Simulation summary

Calculations on an antimony-for-aluminum substitution in rhombohedral AlF3 with r2SCAN with HSE06 band edges (remark: the host's gap may be too narrow) yield a donor level (+/0) above Ev of 4.18 eV, a donor level (+/0) below Ec of 6.34 eV, a transition level (0/2-) above Ev of 9.18 eV and a transition level (0/2-) below Ec of 1.34 eV.
Calculations on a barium-for-molybdenum substitution in 2H-MoS2 with G₀W₀@r2SCAN + r2SCAN+rVV10 relaxation energies (remark: not converged with the cell's size; not checked against measurements) yield an acceptor level (0/-) above Ev of 0.24 eV.
With HSE06 hybrid DFT, we obtain for a vacancy of Hf in HfO2 (space group Pca21) (net spin 0 μB at charge -2 and 1 μB at charge -3, in a metastable form at charge -2) (remark: one charge is never the lowest (negative U)) a triple acceptor level (2-/3-) above Ev of 1.67 eV and a triple acceptor level (2-/3-) below Ec of 4.42 eV.
With dielectric-dependent range-separated hybrid r2SCAN, we obtain for 1T-ZrSe2 (monolayer, free-standing), defect: Se adatom (remark: one charge is never the lowest in HSE06 (negative U); such values missed their lab check) an acceptor level (0/-) above Ev of 1.93 eV, an acceptor level (0/-) below Ec of -0.11 eV, a charge-state transition energy E(0/-1) on the absolute vacuum scale of -4.57 eV, a double acceptor level (-/2-) above Ev of 1.08 eV, a double acceptor level (-/2-) below Ec of 0.74 eV and a charge-state transition energy E(-1/-2) on the absolute vacuum scale of -5.41 eV.
With HSE06 hybrid DFT, we obtain for a palladium-for-zirconium substitution in tetragonal ZrO2 (remark: less sure for a partly filled d or f shell; an unsure finite-size correction; the host's gap may be too narrow) a transition level (6+/2+) above Ev of 0.76 eV and a transition level (6+/2+) below Ec of 4.98 eV.
Calculations on Os on Si's site in 4H-SiC (space group P63mc) (on the quasi-cubic site of Si, net spin 2 μB at charge +2 and 1 μB at charge +1) with DD-r2SCAN yield a double donor level (2+/+) above Ev of 0.51 eV and a double donor level (2+/+) below Ec of 3.00 eV.
Calculations on the chromium interstitial in ZnTe with r2SCAN+rVV10 with HSE06 band edges (remark: a lower state may be missing; the guest may have taken a host atom's site; spin-orbit coupling matters here, and is left out; less sure for a partly filled d or f shell) yield a donor level (+/0) above Ev of 1.68 eV and a donor level (+/0) below Ec of 0.64 eV.
Calculations on a complex of an aluminum-for-lanthanum substitution and an oxygen vacancy in A-type La2O3 (lowest-energy structure taken separately for each charge) with r2SCAN meta-GGA (remark: its two charges lie on unlike sites or axes; not checked against measurements) yield a donor level (+/0) above Ev of 3.72 eV, a ∂(ε(+1/0) − E_VBM)/∂P of 7 meV/GPa and a d(EC − ET)/dp, +1/0 level of -5 meV/GPa.